Calculated properties

Task: estimate the rev-vdW-DF2 on r2SCAN+rVV10 geometries result for one HCl molecule in amorphous SiOCN containing 11 atomic percent hydrogen (modeled as Si40O40N18C10H14) (one amorphous cell, at the diffusion path's bottleneck, nearest atom 1.96 Å from its center in the gas-free matrix, minimum penetrant–matrix distance H–O 2.07 Å) (remark: not checked against measurements; the glass is a bond-switching model; for the intact gas, which may also react with the glass).
Answer: E_TS − E_gas for permeation (TS: highest point of the easiest path through the glass, gas: free-gas reference state) 0.30 eV and energy barrier for diffusion along the easiest path through the glass (highest point minus lowest-energy site) 0.88 eV